| compound | space group | functional | result |
|---|---|---|---|
| Br2 Cl4 Hf1 K2 | C2/m | r2SCAN+rVV10 shifted to the HSE06 gap | refractive index n along [010] at λ = 589 nm 1.81; n(589 nm) at 10° from c 1.81; refractive index at 589 nm in a direction 45° from the a axis 1.86 |
| Ce1 Cu1 Mg1 S3 | P21/m | r2SCAN shifted to the HSE06 gap | n(589 nm) at 3° from the b axis 2.14; refractive index at 589 nm in a direction 37° from the a axis 2.56; n(589 nm) at 23° from c 2.70 |
| Na4CoTeO6 | P2/c | r2SCAN+U shifted to the HSE06 gap | n(589 nm) nearly ⊥ bc 1.77; refractive index n along [010] at λ = 589 nm 1.81; n(589 nm) at 7° from c 1.83 |
| Nb2Rh2GaSb | I-42d | r2SCAN shifted to the HSE06 gap | refractive index at 589 nm (E ⊥ c) 6.25; refractive index at 589 nm for light polarized along c 6.02 |